Q: What does DFT-r2SCAN give for monoclinic PtCo$_{2}$ in C2/c?
A: The enthalpy of formation is -0.07 eV/atom.

Task: estimate the DFT-r2SCAN result for SrTiF6 in R-3m.
Answer: volume per atom 12.9 Å³ per atom

Task: estimate the DFT-r2SCAN result for hexagonal VBaO$_{3}$ in P6$_{3}$/mmc.
Answer: calculated bandgap energy 0.32 eV

Q: What does DFT-r2SCAN give for ZrNi2Al5 in I4/mmm?
A: The volume per atom is 14.5 Å³ per atom.

Task: estimate the DFT-PBE result for cubic Hf$_{4}$GaSe$_{4}$S$_{4}$ in F$\bar{4}$3m.
Answer: enthalpy of formation -1.26 eV/atom

Task: estimate the DFT-r2SCAN result for SrPdAl2H2 in Cmcm (no spin).
Answer: volume per atom 14.6 Å³ per atom

Task: estimate the DFT-PBE result for orthorhombic ZrCuTlS$_{3}$ in Cmcm.
Answer: enthalpy of formation -1.02 eV/atom

Task: estimate the DFT-r2SCAN result for orthorhombic Cs$_{2}$Te in Cmcm.
Answer: crystal density 3.89 g/cm^3, decomposition energy ΔE$_{d}$ (compound minus competing phases) 93 meV atom⁻¹ and cohesive energy E$_{c}$ 2.36 eV/atom
Experimentally, Cs2Te (Pnma) has a density of 4.3 g/cm³ (pycnometric).